Simulation summary

Formula & Case & Method & Remark & Result \\
\hline
freestanding (010)-oriented HfO$_2$ thin film 6 cation layers thick, cut from the ferroelectric orthorhombic Pca2_1 phase & polar axis: c, adsorbed HF: 1 per face, cell area: 26 Å² & r2SCAN on r2SCAN+rVV10 geometries & not checked against measurements; sensitive to the arrangement of H & vacuum-level difference ΔE$_{vac}$ between the two sides (absolute value) 0.00 eV \\
reaction dmpd* → CH3C(CH)CHC(CH2)CH3* + H* on Ru(10-15) & dmpd: 2,4-dimethylpentadienyl & harmonic transition-state theory on r2SCAN+rVV10//rev-vdW-DF2 & the same calculation in rev-vdW-DF2 missed its lab check on barriers & log10 k$_{fwd}$ (s⁻¹) at 200 °C 6.0; log10 k$_{fwd}$ (s⁻¹) at 300 °C 7.3; log10 k$_{fwd}$ (s⁻¹) at 400 °C 8.3; log10 of the backward rate constant in site⁻¹ s⁻¹ at 300 °C and unit coverages 8.0 \\